{"formula": "clean monoclinic HfO2(-111)", "case": "ordered monolayer of the phosphonic acid C12H11O3P (R-PO(OH)2 → RPO3H* + H*, R = biphenyl-4-yl, H* on a surface anion)", "xc": "r²SCAN+rVV10 on rev-vdW-DF2 geometries", "remark": "not checked against measurements; a small difference, which magnifies errors; at one density or more, a proton has passed between the heads, so the equation gives their average form", "ΔE per added molecule (2.29 → 4.58 molecules/nm², ΔE < 0 favorable) [eV]": -2.7}
{"formula": "bare TiN(100)", "case": "inhibitor layer of isopropanol (bound by iPrOH → C3H7O* + ½ H2), 1.78 nm² cell", "xc": "optB88-vdW//r²SCAN+rVV10", "remark": "r2SCAN+rVV10 missed its lab check on layers' densities and losses; its electronic state is in doubt", "reaction energy per additional molecule on increasing the coverage from 0 to 0.6 nm⁻² [eV]": -1.45, "reaction energy per additional molecule on increasing the coverage from 0.6 to 1.1 nm⁻² [eV]": -1.57, "reaction energy per additional molecule on increasing the coverage from 1.1 to 1.7 nm⁻² [eV]": -1.63, "reaction energy per additional molecule on increasing the coverage from 1.7 to 2.2 nm⁻² [eV]": -1.67, "reaction energy per additional molecule on increasing the coverage from 2.2 to 2.8 nm⁻² [eV]": -1.66, "reaction energy per additional molecule on increasing the coverage from 2.8 to 3.4 nm⁻² [eV]": -1.66}
{"formula": "clean Ru(0001)", "case": "inhibitor layer of butanoic acid (bound by nPrCOOH → C4H7O2* + ½ H2), 1.57 nm² surface unit cell", "xc": "optB88-vdW//r²SCAN+rVV10", "remark": "r2SCAN+rVV10 missed its lab check on layers' densities and losses", "reaction energy per additional molecule on increasing the coverage from 0 to 0.6 nm⁻² [eV]": -1.58, "reaction energy per additional molecule on increasing the coverage from 0.6 to 1.3 nm⁻² [eV]": -1.70, "reaction energy per additional molecule on increasing the coverage from 1.3 to 1.9 nm⁻² [eV]": -1.69, "reaction energy per additional molecule on increasing the coverage from 1.9 to 2.5 nm⁻² [eV]": -1.83, "reaction energy per additional molecule on increasing the coverage from 2.5 to 3.8 nm⁻² [eV]": -1.70, "reaction energy per additional molecule on increasing the coverage from 3.8 to 4.4 nm⁻² [eV]": -1.90}
{"formula": "α-cristobalite SiO2(101) with 4.9 single silanols per nm²", "case": "ordered monolayer of the silanetriol C11H27NO3Si (O-H* + R-Si(OH)3 → O-Si(OH)2R* + H2O, R = 11-aminoundecyl)", "xc": "rev-vdW-DF2", "remark": "not checked against measurements; the silanes aren't cross-linked; a small difference, which magnifies errors", "ΔE per added molecule (2.45 → 4.90 molecules/nm², ΔE < 0 favorable) [eV]": -1.5}
{"formula": "a-Si3N4 slab terminated by NH2 (4.3 nm⁻²) and NH (4.3 nm⁻²)", "case": "inhibitor layer of ethanol (bound by EtOH → C2H5O* + H*, opening a bond of the surface), 1.16 nm² surface unit cell", "xc": "HSE06-D3(BJ)//r²SCAN+rVV10", "remark": "r2SCAN+rVV10 missed its lab check on layers' densities and losses; one more molecule would fit; one patch of a glass that a learned potential made; sensitive to the site; the slab has a lower form; this layer may not form", "reaction energy per additional molecule on increasing the coverage from 0.9 to 1.7 nm⁻² [eV]": -1.34, "reaction energy per additional molecule on increasing the coverage from 1.7 to 2.6 nm⁻² [eV]": -0.84}
{"formula": "clean Cu(111)", "case": "inhibitor layer of pivalic acid (bound by tBuCOOH → C5H9O2* + ½ H2), 1.48 nm² surface unit cell", "xc": "RPBE//r²SCAN+rVV10", "remark": "r2SCAN+rVV10 missed its lab check on layers' densities and losses", "reaction energy per additional molecule on increasing the coverage from 0 to 0.7 nm⁻² [eV]": 0.20, "reaction energy per additional molecule on increasing the coverage from 0.7 to 1.3 nm⁻² [eV]": 0.55, "reaction energy per additional molecule on increasing the coverage from 1.3 to 2 nm⁻² [eV]": 0.42, "reaction energy per additional molecule on increasing the coverage from 2 to 2.7 nm⁻² [eV]": 0.36, "reaction energy per additional molecule on increasing the coverage from 2.7 to 3.4 nm⁻² [eV]": 1.82, "reaction energy per additional molecule on increasing the coverage from 3.4 to 4 nm⁻² [eV]": 3.81}
{"formula": "clean W(110)", "case": "ordered monolayer of the carboxylic acid C12H24O2 (R-COOH → RCOO* + ½ H2, R = undecyl)", "xc": "rev-vdW-DF2", "remark": "not checked against measurements; a small difference, which magnifies errors", "ΔE per added molecule (4.04 → 4.72 molecules/nm², ΔE < 0 favorable) [eV]": -3.4}
{"formula": "clean monoclinic WO3(001)", "case": "ordered monolayer of the alcohol C10H5F17O (R-OH → RO* + H*, R = 1H,1H,2H,2H-perfluorodecyl, H* on a surface anion)", "xc": "rev-vdW-DF2", "remark": "not checked against measurements; a small difference, which magnifies errors; at one density or more, protons moved, so the layer isn't quite the equation's product", "ΔE per added molecule (1.84 → 3.69 molecules/nm², ΔE < 0 favorable) [eV]": -1.9}
{"formula": "alpha-phase Al2O3 with a clean exposed (0001) plane", "case": "ordered monolayer of the carboxylic acid C12H22O2 (R-COOH → RCOO* + H*, R = undec-10-enyl, H* on a surface anion)", "xc": "BEEF-vdW on rev-vdW-DF2 geometries", "remark": "not checked against measurements; a small difference, which magnifies errors", "ΔE per added molecule (2.56 → 3.41 molecules/nm², ΔE < 0 favorable) [eV]": -3.0, "ΔE per added molecule (3.41 → 5.11 molecules/nm², ΔE < 0 favorable) [eV]": -1.8}
{"formula": "adsorbate-free Cu2O(111)", "case": "ordered monolayer of the carboxylic acid C7H6O2 (R-COOH → RCOO* + H*, R = phenyl, H* on a surface anion)", "xc": "rev-vdW-DF2", "remark": "not checked against measurements; a non-stoichiometric surface may be more stable; a small difference, which magnifies errors; at one density or more, not every molecule is bonded to the surface; at one density or more, protons moved, so the layer isn't quite the equation's product; at one density or more, includes a rearrangement of the surface", "ΔE per added molecule (3.23 → 4.84 molecules/nm², ΔE < 0 favorable) [eV]": -1.1}
{"formula": "Si(111):H (1 H per topmost Si)", "case": "ordered monolayer of the alkyne C8H6 (Si-H* + R-C≡CH → Si-CH=CHR*, R = phenyl)", "xc": "r²SCAN+rVV10 on rev-vdW-DF2 geometries", "remark": "not checked against measurements; a small difference, which magnifies errors", "ΔE per added molecule (3.13 → 3.91 molecules/nm², ΔE < 0 favorable) [eV]": -3.0, "ΔE per added molecule (3.91 → 5.21 molecules/nm², ΔE < 0 favorable) [eV]": -2.0}
{"formula": "bare wurtzite ZnO(10-10)", "case": "ordered monolayer of the thiol C18H38S (R-SH → RS* + H*, R = octadecyl, H* on a surface anion)", "xc": "rev-vdW-DF2", "remark": "not checked against measurements; a small difference, which magnifies errors", "ΔE per added molecule (2.98 → 3.98 molecules/nm², ΔE < 0 favorable) [eV]": -3.2, "ΔE per added molecule (3.98 → 4.47 molecules/nm², ΔE < 0 favorable) [eV]": -2.2}